[HSE06+D3(BJ)] monoclinic AsS [C2/c], 4.5 GPa (remark: doubtful): electron effective mass m* = 0.48 m0
[PBEsol] Lu2ScAlO6 [C2/m], +1.5% uniaxial strain along [010]: electron effective mass m* = 0.54 m0
[PBEsol] tetragonal La2CdZnBi2O2 [P-4m2] (remark: doubtful: the gap is so narrow that the bands may be inverted): electron effective mass m* = 1.63 m0
[PBEsol] cubic GeHf5N8 [F-43m]: electron effective mass m* = 0.59 m0
[r2SCAN] rhombohedral cesium osmium bromide (CsOsBr6) [R-3m]: electron effective mass m* = 0.61 m0
[PBEsol] Pb2ScTaO6 [Pmm2]: electron effective mass m* = 0.32 m0
[HSE06+D3] monoclinic C10H10Br2O2 [Cc], 2 GPa (remark: doubtful): electron effective mass m* = 2.20 m0
[r2SCAN] tetragonal Na2TlSbO4 [I-42m]: electron effective mass m* = 0.89 m0
[r2SCAN] Rb2CaSe2O8 [R-3m], -0.75% biaxial strain in the (0001) plane: electron effective mass m* = 0.52 m0
[TASK] orthorhombic RbLi2BrCl2 [Immm], -0.8% strain applied along the [010] axis: electron effective mass m* = 0.47 m0
[LDA] triclinic C4H8N10O8 [P-1], (010) plane strained biaxially by +1.6%, remaining dimensions unchanged (remark: doubtful): electron effective mass m* = 5.01 m0
[MS1] tetragonal SiGeS4 [I-4]: electron effective mass m* = 1.04 m0